With HISS, we obtain for an In dangling bond (backed by two P and one O) with Si in place of the In near the interface of Al2O3 on In-terminated InP(001) (0.3 Å into the InP from interface 2, the lower cation-terminated (001) face of InP against Al2O3) (remark: one site in one model; one charge is only metastable; the defect moves or rebonds away from this site; a nearby site is lower; a lower state of another sort isn't counted; the same calculation in HSE06 missed its lab check) a transition level above valence band of InP (+1/0) of 3.30 eV.